The Ba_Hf–N_O pair in monoclinic hafnium oxide in P2_1/c (charge +2, spin 1/2, on the O site with 3 Hf at a mean 2.08 Å, about C1 symmetry, nucleus: Hf with 6 O at 2.00 to 2.22 Å, 3.26 Å from the atom with the most spin) was studied in DD-PBE0 on HSE06 geometries (remark: the isotropic part lacks core polarization), where its isotropic ¹⁷⁷Hf hyperfine coupling a equals 6.38 MHz and its axial ¹⁷⁷Hf hyperfine coupling b (A∥ = a + 2b) equals 1.31 MHz.